## V₂AlC (space group P6₃/mmc), vacancy-mediated migration of Ta, on Al's site, paired with a vacancy of Al
r2SCAN meta-GGA results
magnetic moment of the tantalum atom in the minimum-energy configuration: 0 μ_B
relaxation volume in the lowest-energy state: 2.4 Å3
shortest Ta-V distance in the lowest-energy state: 2.74 angstrom
shortest Ta-Al distance in the lowest-energy state: 2.88 angstrom